Simulation summary

the aqueous-phase displacement of H₂O from the [CrF(H₂O)₅]²⁺ ion by F⁻ to form [CrF₂(H₂O)₄]⁺ was studied in PBE0-D3(BJ)/SMD//B3LYP-D4 with 12 explicit outer waters (remark: the same calculation in ωB97M-V/SMD missed its lab check; the method's mean absolute error on like measurements is 2.2 log units), where its binding constant expressed as log10 K at 25 °C equals 3.0.
the aqueous equilibrium [Hg(H2O)6]²⁺ + C2H3N3 ⇌ [Hg(C2H3N3)(H2O)5]²⁺ + H2O (ligand, in any protonation state: 1,2,4-triazole) was studied in DLPNO-CCSD(T)/CBS//B3LYP-D4 plus ωB97M-V/SMD solvation with no outer waters (remark: the same calculation in ωB97M-V/SMD missed its lab check; the method's mean absolute error on like measurements is 9.5 log units), where its binding constant expressed as log10 K at 25 °C equals 4.3.